{"compound": "Ba3Sb2O7", "space_group": "I4/mmm, tetragonal", "method": "DFT-r2SCAN", "interband ε2 (3 eV)": 0.19, "interband ε2 (5 eV)": 2.2}
{"compound": "Li2Mg2RuPdSn2", "space_group": "P-4m2", "method": "DFT-r2SCAN", "interband ε2 (0.5 eV)": 95, "interband ε2 (0.75 eV)": 35, "interband ε2 (1 eV)": 23, "interband ε2 (1.25 eV)": 13, "interband ε2 (1.5 eV)": 9.0, "interband ε2 (2 eV)": 7.3}
{"compound": "Ca5Ag2Zn", "space_group": "I4/mcm, tetragonal", "method": "DFT-r2SCAN", "interband ε2 (0.5 eV)": 75, "interband ε2 (0.75 eV)": 53, "interband ε2 (1 eV)": 37, "interband ε2 (1.25 eV)": 21, "interband ε2 (1.5 eV)": 13, "interband ε2 (2 eV)": 6.9}
{"compound": "La6P3TeSe2", "space_group": "C2/m, monoclinic", "method": "r2SCAN+rVV10", "interband ε2 (3 eV)": 4.8, "interband ε2 (5 eV)": 8.3}